First-principles data

When an O vacancy with added 2 H near the interface of orthorhombic HfO2(100) on amorphous SiO2 (0.7 Å into the orthorhombic HfO2 from interface 1) is calculated with DFT-HSE06 (remark: one site in one model; not checked against measurements), the binding energy of 2 H relative to free atoms (positive = bound), in charge state +1 before and after is 4.66 eV, the binding energy of 2 H relative to free atoms (positive = bound), in charge state 0 before and after is 5.88 eV and the binding energy (positive if bound) relative to 2 free H atoms (Fermi level at the CBM of orthorhombic HfO2) is 6.21 eV.